compound; system; functional; remark; C_Q(¹⁷O) [MHz]
amorphous Ga-Zn-O with Ga:Zn = 1:2; "O atom (bonded to 4 Zn; 3.68 Å from the defect) at an O vacancy (charge +2; the missing O was bonded to 1 Ga and 3 Zn; nearest metals Zn at 2.1 Å, Ga at 2.3 Å, Zn at 2.5 Å, Zn at 2.7 Å and Zn at 2.9 Å)"; HSE06 on r2SCAN geometries; "such values missed their lab check; a learned potential made the glass; includes a lasting rearrangement of the glass"; 2.66